Computed values

Crystal & Functional & Remark & Result \\
\hline
substitutional Hf on the W site next to Se vacancy in freestanding 2H-WSe$_{2}$ monolayer & r2SCAN+rVV10 & - & favoured charge state q for E$_{F}$ in the middle of the gap -1 e \\
Ni substitutional at the W site of freestanding single-layer 2H-WS$_{2}$ & dielectric-dependent range-separated hybrid r2SCAN & a charge is only barely stable & favoured charge state q for E$_{F}$ in the middle of the gap 0.00 e; most positive thermodynamically stable charge 1 e; minimum stable charge state -2 e \\